Computed values

- amorphous Na2Si2O5, reaction Na-O + NH3 → Na-NH2 + H-O of one molecule with one Na-O bond, at one 2.24 Å bond picked as typical, with the attacked Na bonded to 5 O, and the leaving O to 1 Si and 3 Na at angles of 86°, 116° and 120° to the bond: transition-state theory on r2SCAN+rVV10 (remark: not checked against measurements; a learned potential made the glass; other bonds change too; may be several orders of magnitude too high; the search is unsure in glasses with a metal; the attacked bond doesn't fully break; includes a lasting rearrangement of the glass; a higher saddle may lie on the way; no tunnelling or back reaction) log10 of the rate per bond in s⁻¹ (in equilibrium with the gas at 1 bar, 25 °C) -23.5
- amorphous As2Se3, reaction As-Se + HCl → As-Cl + H-Se of one molecule with one As-Se bond, at one 2.4 Å bond picked as typical, with the attacked As bonded to 3 Se, and the leaving Se to 1 Se and 1 As at an angle of 97° to the bond: transition-state theory on r2SCAN+rVV10 (remark: not checked against measurements; a learned potential made the glass; other bonds change too; the highest of 2 saddles; includes a lasting rearrangement of the glass; no tunnelling or back reaction) log10 of the rate per bond in s⁻¹ (in equilibrium with the gas at 1 bar, 400 °C) -0.7, log10 of the rate per bond in s⁻¹ (in equilibrium with the gas at 1 bar, 900 °C) 2.3
- amorphous-phase HfSiO4, reaction Hf-O + CH3OH → Hf-OCH3 + H-O of one molecule with one Hf-O bond, at one 2.02 Å bond picked as typical, with the attacked Hf bonded to 6 O, and the leaving O to 3 Hf at angles of 113° and 147° to the bond: transition-state theory on r2SCAN+rVV10 (remark: not checked against measurements; a learned potential made the glass; other bonds change too; may be several orders of magnitude too high; the search is unsure in glasses with a metal; the attacked bond doesn't fully break; no tunnelling or back reaction) log10 of the rate per bond in s⁻¹ (in equilibrium with the gas at 1 bar, 25 °C) -11.9
- amorphous-phase InGaZnO4, reaction Zn-O + NH3 → Zn-NH2 + H-O of one molecule with one Zn-O bond, at one 1.97 Å bond picked as typical, with the attacked Zn bonded to 5 O, and the leaving O to 1 Ga, 1 Zn and 1 In at angles of 99° and 126° to the bond: transition-state theory on r2SCAN+rVV10 (remark: not checked against measurements; a learned potential made the glass; other bonds change too; may be several orders of magnitude too high; the search is unsure in glasses with a metal; the attacked bond doesn't fully break; no tunnelling or back reaction) log10 of the rate per bond in s⁻¹ (in equilibrium with the gas at 1 bar, 25 °C) -30.1
- H12Si108 model of a-Si:H with 10% H, reaction Si-H + HBr → Si-Br + H2 of one molecule with one Si-H bond, at one 1.49 Å bond picked for a low transition state, with the attacked Si bonded to H at 1.49, Si at 2.37, Si at 2.42 and Si at 2.48 Å, and the leaving H to 1 Si: transition-state theory on r2SCAN+rVV10 (remark: not checked against measurements; a learned potential made the glass; other bonds change too; some cells of the glass have a lower form; the highest of 3 saddles; a higher saddle may lie on the way; the gap nearly closes, so one determinant may be unreliable; no tunnelling or back reaction) log10 of the rate per bond in s⁻¹ (in equilibrium with the gas at 1 bar, 400 °C) 4.4, log10 of the rate per bond in s⁻¹ (in equilibrium with the gas at 1 bar, 900 °C) 5.9
- amorphous SrTiO3, reaction Ti-O + NH3 → Ti-NH2 + H-O of one molecule with one Ti-O bond, at one 1.83 Å bond picked as typical, with the attacked Ti bonded to 5 O, and the leaving O to 2 Ti and 2 Sr at angles of 90°, 94° and 129° to the bond: transition-state theory on r2SCAN+rVV10 (remark: not checked against measurements; a learned potential made the glass; other bonds change too; the search is unsure in glasses with a metal; the attacked bond doesn't fully break; no tunnelling or back reaction) log10 of the rate per bond in s⁻¹ (in equilibrium with the gas at 1 bar, 400 °C) -7.8, log10 of the rate per bond in s⁻¹ (in equilibrium with the gas at 1 bar, 900 °C) -2.3
- amorphous-phase Zn2SiO4, reaction Si-O + NH3 → Si-NH2 + H-O of one molecule with one Si-O bond, at one 1.6 Å bond picked for a low transition state, with the attacked Si bonded to 4 O, and the leaving O to 1 Si and 1 Zn at an angle of 109° to the bond: transition-state theory on r2SCAN+rVV10 (remark: not checked against measurements; a learned potential made the glass; other bonds change too; the search is unsure in glasses with a metal; leaves out any barrier to the bond's final parting; includes a lasting rearrangement of the glass; no tunnelling or back reaction) log10 of the rate per bond in s⁻¹ (in equilibrium with the gas at 1 bar, 400 °C) 2.3, log10 of the rate per bond in s⁻¹ (in equilibrium with the gas at 1 bar, 900 °C) 3.4
- H-free amorphous silicon oxycarbide with 9 at.% C (Si42C10O64 model), reaction Si-O + CH3OH → Si-OCH3 + H-O of one molecule with one Si-O bond, at one 1.67 Å bond picked for a low transition state, with the attacked Si bonded to 4 O, and the leaving O to 2 Si at an angle of 158° to the bond: transition-state theory on r2SCAN+rVV10 (remark: not checked against measurements; the glass is a bond-switching model; other bonds change too; no tunnelling or back reaction) log10 of the rate per bond in s⁻¹ (in equilibrium with the gas at 1 bar, 400 °C) 7.8, log10 of the rate per bond in s⁻¹ (in equilibrium with the gas at 1 bar, 900 °C) 6.6
- amorphous-phase WO3, reaction W-O + NH3 → W-NH2 + H-O of one molecule with one W-O bond, at one 1.69 Å bond picked as typical, with the attacked W bonded to 6 O, and the leaving O to 1 W: transition-state theory on r2SCAN+rVV10 (remark: not checked against measurements; a learned potential made the glass; other bonds change too; its cells are open ones, with large voids; the search is unsure in glasses with a metal; the attacked bond doesn't fully break; no tunnelling or back reaction) log10 of the rate per bond in s⁻¹ (in equilibrium with the gas at 1 bar, 400 °C) -2.8, log10 of the rate per bond in s⁻¹ (in equilibrium with the gas at 1 bar, 900 °C) 1.6